DFT results

the reaction RuF5(g) + 5/2 SiH(CH3)3(g) → Ru(s) + 5/2 SiF(CH3)3(g) + 5/2 HF(g) by rev-vdW-DF2 (remark: this method missed its lab check, putting depositions too far uphill) → reaction energy without zero-point or thermal corrections -7.87 eV, Gibbs free energy of reaction at 200 °C and 1 bar partial pressure of each gas -8.53 eV, Gibbs free energy of reaction at 300 °C and 1 bar partial pressure of each gas -8.69 eV, Gibbs free energy of reaction at 400 °C and 1 bar partial pressure of each gas -8.86 eV
reaction 2 Al(CH3)3(g) + 5 MoO2Br2(g) → Mo(s) + 4 MoOBr2(g) + 2 AlBr(g) + 6 CO(g) + 9 H2(g) by RPBE//rev-vdW-DF2 (remark: this method missed its lab check, putting depositions too far uphill) → reaction energy without zero-point or thermal corrections 18.76 eV, Gibbs free energy of reaction at 200 °C and 1 bar partial pressure of each gas 7.87 eV, Gibbs free energy of reaction at 300 °C and 1 bar partial pressure of each gas 5.99 eV, Gibbs free energy of reaction at 400 °C and 1 bar partial pressure of each gas 4.10 eV
reaction Rh(acac)(cod)(g) + 25/2 H2(g) → Rh(s) + 2 CO(g) + 11 CH4(g), acac: acetylacetonate, cod: 1,5-cyclooctadiene by rev-vdW-DF2 (remark: this method missed its lab check, putting depositions too far uphill) → reaction energy without zero-point or thermal corrections -8.04 eV, Gibbs free energy of reaction at 200 °C and 1 bar partial pressure of each gas -7.51 eV, Gibbs free energy of reaction at 300 °C and 1 bar partial pressure of each gas -7.71 eV, Gibbs free energy of reaction at 400 °C and 1 bar partial pressure of each gas -7.86 eV